Computed values

PBEsol predicts that the band of the C-C stretch of CH3 bonded to C (mixed with the rock of CH3 bonded to C; the higher in wavenumber of 2 such; 2 modes per cell) at the reacting site after the step O-H* + Hf(OEt)4 → O-Hf(OEt)3* + EtOH on α-cristobalite SiO2(101) with 4.9 single silanols per nm² (1.6 nm² cell) (remark: not checked against measurements; the product may have lower forms; rough, from few k-points) has an infrared intensity (per cell, summed over both in-plane directions) of 11 km/mol.